Calculated properties

* W(CO)4 adsorbate on W(110): rev-vdW-DF2 d_min(W_ads-W_surf) 2.59 Å, nearest-neighbour C_ads–W_surf distance 2.05 Å, nearest-neighbour O_ads–W_surf distance 2.06 Å, r_max(W–C), adsorbate-internal bonds 2.50 Å, r_max(C–O), adsorbate-internal bonds 1.37 Å, intramolecular W–O bond length of the adsorbed species 2.14 Å